DFT results

- ThCI [No. 12]: r2SCAN+rVV10 crystal density 7.72 g cm⁻³, energy above the convex hull of competing phases -103 meV atom⁻¹, cohesive energy of the solid 6.23 eV per atom, N(E_F) 0.27 per eV per atom
- LiV2O5 [No. 36]: r2SCAN+U crystal density 3.13 g cm⁻³, energy above the convex hull of competing phases 50 meV atom⁻¹
- Mn5Te8 [No. 164]: DFT (r2SCAN) maximum local moment m_max 4.12 Bohr magnetons, magnetization 0.64 T, magnitude of the spin polarization at the Fermi level 91 %, energy by which FM order is favored over the best competing order 35 meV per magnetic atom
- NiZr4S8 [No. 216]: DFT (r2SCAN) average volume per atom 21.3 A^3/atom
- ThMn4P2 [No. 136]: r2SCAN+rVV10 magnetic moment 0.00 Bohr magnetons per atom
- MnO(SeO3) [No. 12]: r2SCAN+rVV10 maximum local moment m_max 2.18 Bohr magnetons, magnetization 0.00 T, energy by which FM order is favored over the best competing order -188.4 meV per magnetic atom [experiment: MnO(SeO3) (β, ZnSO4 type, Pnma): ordered moment = 4.95 μB (for Mn, 5 K, neutron diffraction)]
- CoFeF6 [No. 14]: hybrid DFT (HSE06) formation enthalpy -2.47 eV per atom
- Co2(OH)3Cl [No. 166]: DFT (r2SCAN) spin polarisation of the current along its most favourable direction 0.0 %, maximal altermagnetic spin-splitting energy 0.00 eV, average AM spin splitting 0.000 eV
- CrCoNiGa [F-43m]: DFT-PBE maximum local moment m_max 2.26 Bohr magnetons, magnetization 0.96 T, magnitude of the spin polarization at the Fermi level 66 %, energy by which FM order is favored over the best competing order 34 meV per magnetic atom
- LiO2 [No. 166]: r2SCAN+rVV10 shear modulus μ 29 GPa, Young's modulus of elasticity 75 GPa
- Ba5Bi2O9Cl2 [R-3m]: DFT (r2SCAN) crystal density 5.51 g cm⁻³, energy above the convex hull of competing phases 16 meV atom⁻¹, cohesive energy of the solid 4.66 eV per atom
- AcTeBr [No. 62]: hybrid DFT (HSE06) calculated smallest direct gap 1.72 eV